Simulation summary

Compound  Symmetry  System  Functional  Remark  Computed E_gap [eV]
HgSnS  P21/m  -  DFT-LDA  -  0.0
Pb2SeTe  -  sheet  GW (G0W0 from PBE)  doubtful: differences from other cells or methods may come from unequal k-meshes, smearings or other settings  1.4
Mg4IrPtAl2  P-6m2  +1% biaxial strain in the (0001) plane  hybrid DFT (HSE06)  -  0.0
Pb2CdS2Se  C2, No. 5  -  hybrid DFT (HSE06)  -  1.0